Simulation summary

Crystal & Space group & System & Method & Result \\
\hline
HfZrO$_2$S$_2$ & P2$_1$ & Te$_\text{S}$ defect & the study of a defect (r2SCAN, along one configuration coordinate) & full width at half maximum of the defect emission at 300 K 0.42 eV; Huang–Rhys parameter S of the defect center 11.0 \\
HfOSe & P2$_1$3 & As$_\text{Se}$ defect & the study of a defect (r2SCAN, along one configuration coordinate) & full width at half maximum of the defect emission at 300 K 0.37 eV; Huang–Rhys parameter S of the defect center 9.8 \\
HfZrN$_2$IBr & Pm & C$_\text{N}$ defect & the study of a defect (r2SCAN+rVV10, along one configuration coordinate) & full width at half maximum of the defect emission at 300 K 0.36 eV; Huang–Rhys parameter S of the defect center 5.6 \\
Al$_4$P$_2$I$_3$Br$_3$ & I$\bar{4}$ & Te$_\text{I}$ defect & the study of a defect (r2SCAN, along one configuration coordinate) & full width at half maximum of the defect emission at 300 K 0.37 eV; Huang–Rhys parameter S of the defect center 12.6 \\
Zn5Te4Se & I-4 & Sb on Te's site & the study of a defect (r2SCAN, along one configuration coordinate) & full width at half maximum of the defect emission at 300 K 0.19 eV \\